We ran r²SCAN on r²SCAN+rVV10 geometries on a surface Ti atom (bonded to 5 O, and to N of the adsorbate; 0.7 Å below the adsorbate-free surface's top heavy atom) beside the adsorbed product of the step Hf(NMe2)3* → Hf(NMe2)2* + NMe2* (earlier: Hf(NMe2)4 dissociates at its bond to NMe2) on clean (101) face of TiO<sub>2</sub> in the anatase structure (surface coverage 0.86 nm⁻²) (remark: the product may have lower forms) and found that its Bader effective charge of titanium in the ground state is 2.25 e.
When a surface Ti atom (bonded to 9 Ti, and to N of the adsorbate; level with the adsorbate-free surface's top heavy atom) beside the adsorbed product of the step N2H4 → NHNH2* + H* (N2H4 dissociates at a bond to H) on clean Ti(0001) (surface coverage 0.84 nm⁻²) is calculated with r²SCAN on r²SCAN+rVV10 geometries (remark: the product may have lower forms), the Bader effective charge of titanium in the ground state is 0.29 e and the QTAIM charge of Ti in the presence of the core hole, including the hole's charge is -0.45 e.
We ran r²SCAN on interstitial titanium (Ti<sub>i</sub>) diffusion in trigonal V<sub>2</sub>N (divanadium nitride) in P-31m and found that its Bader charge of Ti in the lowest-energy configuration is 1.32 e, its Ti magnetic moment in the lowest-energy configuration is 0 μ_B, its ΔV<sub>rel</sub> (ground state) is 15.6 Å3 and its closest Ti-N contact in the lowest-energy structure is 2.02 Å.
When a surface Ti atom (bonded to 5 N, and to Cl of the adsorbate; level with the adsorbate-free surface's top heavy atom) beside reacted SiH3Cl (split into SiH3 (on N and Ti) and Cl (on Ti)) on clean TiN(100) surface (surface coverage 0.86 nm⁻²) is calculated with r²SCAN on r²SCAN+rVV10 geometries (remark: other products may be lower), the Bader effective charge of titanium in the ground state is 1.87 e and the QTAIM charge of Ti in the presence of the core hole, including the hole's charge is 1.49 e.
We ran r²SCAN on Be on Ga's site next to Ti on Ga's site in beta-Ga2O3 in C2/m (charge 0, on the Ga site with 4 O at 1.84 to 1.87 Å and the Ga site with 6 O at 1.94 to 2.08 Å, atom: Ti with 6 O at 1.81 to 2.24 Å, part of the defect) and found that its ground-state partial charge on titanium from Bader analysis is 2.31 e.
When a surface Ti atom (bonded to 8 Si, and to F of the adsorbate; level with the adsorbate-free surface's top heavy atom) beside intact adsorbed octafluorocyclobutane on bare C54-TiSi2(001) (coverage 0.64 per nm²) is calculated with r²SCAN on r²SCAN+rVV10 geometries (remark: the thin slab distorts; the surface is metastable, as it has a lower form; at best metastable, as a reacted form is lower), the Bader effective charge of titanium in the ground state is 1.25 e and the QTAIM charge of Ti in the presence of the core hole, including the hole's charge is 0.85 e.
We ran r²SCAN on r²SCAN+rVV10 geometries on a Ti atom (in C6H18N3Ti; bonded to 3 N, and to Ge of the surface) of the adsorbed product of the step Ge-H* + Ti(NMe2)4 → Ge-Ti(NMe2)3* + HNMe2 on 2×1-reconstructed Ge(100) slab with both atoms of every dimer singly H-terminated (surface coverage 0.78 nm⁻²) (remark: the product may have lower forms) and found that its Bader effective charge of titanium in the ground state is 1.88 e.
We ran r²SCAN on a Ti atom (bonded to 5 N at 1.96 to 2.19 Å and 1 Cl at 2.49 Å; bonded to the added Cl; 2.4 Å into the electrode from the electrode's outer plane) at Cl on N's site (in the electrode's outer plane) in a stack of TiN(001)/m-ZrO<sub>2</sub>(010)/TiN(001) stack with 5.5 extra O atoms per nm² (remark: one small model of the interface) and found that its Bader atomic charge Q<sub>B</sub>(Ti) in the electronic ground state is 1.82 e.